Computed values

Calculations on LaNi2Rh2Ge (Cmmm) with DFT (r2SCAN) yield a net spin moment of 0.00 Bohr magnetons per atom.
Calculations on Rb2Cu2TiS4 (P4_2/mcm) with DFT (r2SCAN) yield a net spin moment of 0.00 Bohr magnetons per atom.
With r2SCAN+rVV10, we obtain for BaNb2Te4 (Pmm2) a net spin moment of 0.00 Bohr magnetons per atom.
Calculations on antimony trifluoride (SbF3) (Ama2) with r2SCAN+D3 yield a net spin moment of 0.00 Bohr magnetons per atom.
Calculations on double perovskite Cs2AgInF6 with hybrid DFT (HSE06) yield a net spin moment of 0.00 Bohr magnetons per atom.
With r2SCAN+rVV10, we obtain for Ca5Hf2Ta2N8 (P-3m1) a net spin moment of 0.00 Bohr magnetons per atom.
Calculations on K4OCl2 (I4/mmm) with DFT (r2SCAN) yield a net spin moment of 0.00 Bohr magnetons per atom.
With r2SCAN+rVV10, we obtain for Cs3Ca2H4F3 (I4/mmm) a net spin moment of 0.00 Bohr magnetons per atom.